DFT results

## BaIn4Te7 in Pmn21
G₀W₀@r²SCAN, with spin-orbit coupling where it matters, at 300 K results
density-of-states mass of the electrons by G0W0: 0.66 mₑ